Computed values

[PBEsol] Ca2MgPd3Sb4 [P-4m2], Y substituting for Ca, 1 in 8: energy of substitution = -0.11 eV
[optPBE-vdW] Pb2Sn2Se3Te [Pmmm, no. 47], bismuth substitutional on tin (Bi_Sn), 1-in-8 replacement (remark: doubtful: it includes the strain energy of another functional's geometry): energy of substitution = 0.65 eV
[PBEsol] Ti2VMo2 [R-3m, no. 166], tantalum substitutional on titanium (Ta_Ti), 1-in-14 replacement: energy of substitution = 0.05 eV
[PBEsol] Y2C3N6 [C2/m, no. 12], selenium substitutional on nitrogen (Se_N) (site 3 of 3), 1-in-18 replacement: energy of substitution = 3.87 eV
[SOGGA] Mg8PdAu2 [Immm], In substituting for Mg (next to 2 Au, 8 Mg and 2 Pd), 1 in 32 (remark: doubtful: it includes the strain energy of another functional's geometry): energy of substitution = 0.02 eV
[MACE-MPA-0 (machine-learned potential)] Cu6ZnGa [P-6m2, no. 187], palladium substitutional on copper (Pd_Cu) (site 1 of 2), 1-in-18 replacement: energy of substitution = -0.64 eV
[PBEsol] Ti4TaRu [C2/m], Zr substituting for Ti (next to 1 Ru), 1 in 24: energy of substitution = 0.44 eV
[r2SCAN] Zn3SeTe2 [Pmm2], Sb substituting for Te (site 2 of 3), 1 in 8: energy of substitution = 1.65 eV
[WC] nickel monosilicide (NiSi) [Pmmn, no. 59], aluminum substitutional on nickel (Al_Ni), 1-in-16 replacement (remark: doubtful: it includes the strain energy of another functional's geometry): energy of substitution = 2.35 eV
[r²SCAN+rVV10] IrSF, Pb substituting for Ir in a sheet, 1 in 12: energy of substitution = -0.33 eV
[r2SCAN] Cd10SSe5Te4 [P1, no. 1], arsenic substitutional on tellurium (As_Te) (site 1 of 4), 1-in-8 replacement: energy of substitution = 1.42 eV
[PBEsol] Pd6CuSn2 [P4_2/mnm, no. 136], indium substitutional on palladium (In_Pd) (13-fold site), 1-in-24 replacement: energy of substitution = 0.85 eV
[PBEsol] CaNiN [P42/mmc], Co substituting for Ni, 1 in 8: energy of substitution = 0.21 eV
[LDA] hexagonal chromium disilicide, iridium substitutional on silicon (Ir_Si), 1-in-18 replacement (remark: doubtful: it includes the strain energy of another functional's geometry): energy of substitution = 1.83 eV
[r²SCAN+D3(BJ)] Mo4S4Se3Te [P1, no. 1], phosphorus substitutional on sulfur (P_S) (site 1 of 4), 1-in-8 replacement: energy of substitution = 1.52 eV
[r2SCAN] La3Pt2Zn4 [C2/m, no. 12], nickel substitutional on platinum (Ni_Pt), 1-in-6 replacement: energy of substitution = 1.92 eV
[PET-MAD-S 1.6 (machine-learned potential)] orthorhombic LaTiO3 [Pnma], Bi substituting for Ti, 1 in 8: energy of substitution = 6.90 eV
[LDA] W3MoS5Te3 [P3m1, no. 156], antimony substitutional on tungsten (Sb_W) (site 1 of 3), 1-in-9 replacement (remark: doubtful: it includes the strain energy of another functional's geometry): energy of substitution = 4.21 eV
[r²SCAN+D3(BJ)-ATM] Zr3CuAl3Ge2 [P-62m, no. 189], silicon substitutional on germanium (Si_Ge), 1-in-6 replacement: energy of substitution = -0.15 eV
[LDA] In4Se3S, arsenic substitutional on selenium (As_Se) (site 3 of 3) in a sheet, 1-in-12 replacement (remark: doubtful: it includes the strain energy of another functional's geometry): energy of substitution = 1.92 eV
[PBEsol] SrSn5Te6 [C2/m, no. 12], aluminum substitutional on tin (Al_Sn) (site 3 of 3), 1-in-15 replacement (remark: doubtful): energy of substitution = 0.54 eV
[BEEF-vdW] V8W [I4/mmm, no. 139], chromium substitutional on vanadium (Cr_V) (14-fold site), 1-in-24 replacement (remark: doubtful: it includes the strain energy of another functional's geometry): energy of substitution = -0.05 eV
[rev-vdW-DF2] beta-molybdenum diboride [R-3m, no. 166], aluminum substitutional on molybdenum (Al_Mo), 1-in-8 replacement (remark: doubtful: it includes the strain energy of another functional's geometry): energy of substitution = 1.60 eV
[PET-OMAD-S (machine-learned potential)] CdHg3Zn4Te8 [Pmm2, no. 25], aluminum substitutional on mercury (Al_Hg) (site 2 of 2), 1-in-6 replacement: energy of substitution = -0.42 eV
[LDA] CoAlSi [F-43m], Ir substituting for Co, 1 in 8: energy of substitution = -0.32 eV
[r²SCAN+rVV10+SOC] CaCu2O3 [Pmmn, no. 59], indium substitutional on calcium (In_Ca), 1-in-8 replacement (remark: doubtful: it includes the strain energy of another functional's geometry): energy of substitution = 3.12 eV
[PBEsol] PdAu2Cu4Sn5 [P3m1, no. 156], lithium substitutional on copper (Li_Cu) (site 1 of 4), 1-in-12 replacement (remark: doubtful): energy of substitution = -0.36 eV
[r2SCAN] copper indium telluride (CuInTe2) [I-42d, no. 122], gallium substitutional on indium (Ga_In), 1-in-8 replacement: energy of substitution = 0.16 eV
[PBEsol] Nb4O5 [P4_2/nmc, no. 137], arsenic substitutional on oxygen (As_O) (site 2 of 2), 1-in-20 replacement: energy of substitution = 6.95 eV
[r²SCAN+rVV10] BaMgLaRuO6 [I-4, no. 82], cesium substitutional on barium (Cs_Ba), 1-in-4 replacement (remark: not the ground state): energy of substitution = 5.46 eV
[r²SCAN+SOC] Ti5Si3 [P63/mcm], Cd substituting for Ti (15-fold site), 1 in 20: energy of substitution = 2.00 eV
[r2SCAN] Pd5Au4Ag2 [P-1, no. 2], platinum substitutional on silver (Pt_Ag), 1-in-6 replacement: energy of substitution = 0.42 eV